Calculated properties

Calculations on aqueous [Cd(C3H4N2)2(H2O)4]²⁺ (octahedral, singlet, ligand bound by 2 ring N, protonated at ring N ×2; ligand, in any protonation state: imidazole) with B3LYP-D4/C-PCM with no outer waters yield a O-H bond length of the most positive H of 0.971 Å, a zero-point energy of 631.4 kJ/mol and a coordination number of Cd of 6.
Calculations on TiO(C2H4NO2)2(OH)2²⁻ (aq) (distorted octahedral, singlet, ligand bound by 2 amine N and 1 carboxyl O; ligand, in any protonation state: glycinate) with B3LYP-D4/C-PCM with no outer waters yield a O-H bond length of the most positive H of 0.968 Å, a zero-point energy of 440.0 kJ/mol and a coordination number of Ti of 6.
Calculations on aqueous [Cu(C9H6NO)(H2O)4]⁺ (octahedral, doublet, ligand bound by 1 phenolic O and 1 ring N; ligand, in any protonation state: 8-hydroxyquinolinate) with B3LYP-D4/C-PCM with no outer waters yield a O-H bond length of the most positive H of 0.972 Å, a zero-point energy of 593.9 kJ/mol and a coordination number of Cu of 6.
With B3LYP-D4/C-PCM with no outer waters, we obtain for aqueous [Ce(O2)(H2O)7]²⁺ (distorted tricapped trigonal prismatic, singlet, ligand bound by 2 O; ligand, in any protonation state: peroxide) a O-H bond length of the most positive H of 0.970 Å, a zero-point energy of 451.8 kJ/mol and a coordination number of Ce of 9.
With B3LYP-D4/C-PCM with no outer waters, we obtain for aqueous [Sn(C6H5O7)(OH)2(H2O)]⁻ (octahedral, singlet, ligand bound by 1 alcohol O and 2 carboxyl O, protonated at carboxyl O; ligand, in any protonation state: citrate) a O-H bond length of the most positive H of 0.974 Å, a zero-point energy of 444.2 kJ/mol and a coordination number of Sn of 6.
Calculations on aqueous [Au(C3H2O4)(OH)(H2O)] (square planar, singlet, ligand bound by 2 carboxyl O; ligand, in any protonation state: malonate) with B3LYP-D4/C-PCM with no outer waters yield a O-H bond length of the most positive H of 0.978 Å, a zero-point energy of 248.0 kJ/mol and a coordination number of Au of 4.